## PZT 50/50 (#99), -1.2% biaxial strain in the (001) plane
GLLB-SC results
theoretical energy gap: 3.25 eV